- AgCoCl3 (silver cobalt chloride) [Cmc2_1], free-standing 2D crystal, 1-layer-thick film: EV93 (remark: not the ground state) largest spin moment on one atom 2.520 μB